Calculated properties

Q: What does PBEsol+U give for the rutile MnF2(001) surface (P42/mnm, #136) (8.3 Å film) (remark: not the ground state)?
A: The net magnetic moment μ is 1.67 μB/atom.

Task: estimate the WC result for LiCoF4 (lithium cobalt fluoride) (P21/c, #14) (remark: not the ground state; doubtful: it includes the strain energy of another functional's geometry).
Answer: heat of formation -2.18 eV atom⁻¹

Q: What does PBE give for the Ga3Al2PAs4(11-20) surface (R3m, #160) (6.0 Å film)?
A: The average distance from each atom to its closest neighbor is 2.439 Å, the slab thickness d between the centres of the outermost atoms is 4.561 Å and the shortest nearest-neighbor distance is 2.339 Å.

Q: What does r2SCAN give for Ru2Cl3Br3 (Amm2) (remark: doubtful)?
A: The electronic density of states near the Fermi level (within about 0.4 eV) is 0.575 states/eV per atom.

Task: estimate the PBEsol result for the alpha-quartz SiO2(0001) surface (P3221, #154) (5.5 Å film).
Answer: VBM depth below vacuum 8.25 eV
Experimentally, SiO2 (amorphous) has an ionisation energy of 9.4 eV.

Q: What does PBEsol give for a W-for-I substitution in LiIO3 (P3, #143) (1 in 6)?
A: The energy of substitution is -3.76 eV.

Task: estimate the LDA result for a sheet of TaSn2S3Se3 (Cm) (2 layers).
Answer: electronic density of states near the Fermi level (within about 0.2 eV) 0.215 states/eV per atom

Task: estimate the optB88-vdW result for NiRuSi4 (nickel ruthenium silicide) (P4/mmm, #123).
Answer: energy relative to the composition-weighted average of NiSi2 and RuSi2 in their Fm-3m forms -55.95 meV/atom

Task: estimate the PBEsol+U result for Ca2CrMoO8 (calcium chromium molybdenum oxide) (I-4m2, #119) (remark: doubtful).
Answer: average electron effective mass 1.63 m_e

Q: What does PBE0@PBE give for a (010) slab of HfZrO4 (hafnium zirconium oxide) (P21/c, #14) (9.8 Å film)?
A: The calculated minimum direct band gap is 6.731 eV.

Task: estimate the PBE result for a (001) slab of TiSe (titanium selenide) (Pnma, #62) (6.2 Å film) (remark: doubtful: it includes the strain energy of another functional's geometry).
Answer: surface energy σ 0.83 J/m^2

Q: What does PBE give for the W-Mo-Ni compound WMo2Ni2 (C2/m, #12)?
A: The electronic density of states near the Fermi level (within about 0.2 eV) is 0.686 states/eV per atom.

Q: What does PBEsol give for Be3Y2As4 (beryllium yttrium arsenide) (P-6m2, #187)?
A: The B0 is 68 GPa.

Q: What does PET-OMat-S (machine-learned potential) give for a (100) slab of HfTiSi2 (hafnium titanium silicide) (Pmn21, #31) (5.5 Å film)?
A: The surface energy σ is 1.82 J/m^2.

Q: What does PET-OMAD-S (machine-learned potential) give for the neutral C vacancy in TiHfCN (R3m, #160) (64-atom cell, from the pure elements)?
A: The E_f is 1.82 eV.

Q: What does PBEsol give for a P-for-C substitution (site 3 of 4) in Ta5NbC6 (tantalum niobium carbide) (P2/m, #10) (8.33% P)?
A: The electronic density of states near the Fermi level (within about 0.4 eV) is 0.300 states/eV per atom.

Task: estimate the PBEsol result for ZrNb2N3 (zirconium niobium nitride) (Amm2, #38).
Answer: volume per atom 11.1 Å³/atom

Q: What does PBEsol give for a Pb-for-Bi substitution (site 2 of 2) in a sheet of Bi2InSbTe6 (1 in 4)?
A: The lattice parameter along the a axis is 4.270 Å, the b-axis lattice constant is 7.423 Å, the thickness t measured between outermost atomic centres is 7.421 Å, the average bond length at the dopant site (6 nearest neighbors) is 3.166 Å and the ΔA_atom/A_atom is -0.553 %.

Q: What does PBEsol give for rock-salt ScN?
A: The electronic density of states near the Fermi level (within about 0.4 eV) is 0.038 states/eV per atom.

Q: What does PBEsol give for TiNbN2 (I41/amd)?
A: The electronic density of states near the Fermi level (within about 0.2 eV) is 0.437 states/eV per atom.

Q: What does PBEsol give for a (110) slab of Co-Pd-Ni compound CoPd2Ni (Pmm2, #25) (8.5 Å film)?
A: The surface energy σ is 1.85 J/m^2.

Task: estimate the r²SCAN+SOC result for SnSiGe2 (P-4m2, #115) (remark: doubtful: it includes the strain energy of another functional's geometry).
Answer: energy relative to the composition-weighted average of SiGe and SnGe in their F-43m forms 49.31 meV/atom

Q: What does PBE give for Ga5P4As (Cm, #8)?
A: The reciprocal of the direction-averaged inverse hole effective mass is 0.171 m_e.

Q: What does r2SCAN give for ZnSnAs2 (zinc tin arsenide) (R3m, #160)?
A: The electronic density of states near the Fermi level (within about 0.4 eV) is 0.059 states/eV per atom.

Q: What does optB88-vdW give for BaSrNbTiO6 (P4/nmm, #129)?
A: The calculated band gap Eg is 0.00 eV.

Task: estimate the PET-MAD-S 1.6 (machine-learned potential) result for Ni3Sn-type LaAl3 (P63/mmc).
Answer: volume per atom 22.5 Å³/atom

Q: What does r2SCAN give for the neutral Cl vacancy (next to 1 Ti) in Cs4TiGeCl12 (R-3m, #166) (36-atom cell) (remark: doubtful: the moment doesn't fit the electron count, so bands are partly filled on this k-mesh)?
A: The calculated widest band gap in the vicinity of the Fermi level is 2.406 eV and the calculated gap between the highest occupied and lowest unoccupied levels is 0.000 eV.

Q: What does PBEsol give for a Cu-for-Zn substitution in ScZnAlO4 (scandium zinc aluminum oxide) (R3m, #160) (1 in 4)?
A: The lattice parameter along the a axis is 3.216 Å, the c is 25.26 Å, the average bond length at the dopant site (4 nearest neighbors) is 1.978 Å and the relative change in volume per atom is -0.163 %.

Q: What does PBEsol give for HfTiTaNbB8 (Pmmm, #47)?
A: The average distance d_avg from Hf to the 12 nearest atoms is 2.436 Å.

Q: What does r2SCAN give for WRe2O9 (tungsten rhenium oxide) (P4/mmm, #123)?
A: The electronic density of states near the Fermi level (within about 0.4 eV) is 0.152 states/eV per atom.

Q: What does PET-MAD-S 1.6+D3(BJ) (machine-learned potential) give for CdPb3O4 (cadmium lead oxide) (P4mm, #99)?
A: The volume per atom is 18.8 Å³/atom.

Q: What does PBEsol give for the hcp In(0001) surface (P63/mmc, #194) (10.5 Å film)?
A: The work function is 3.78 eV.
When In (tetragonal, I4/mmm) is measured, the work function is 4.12 eV.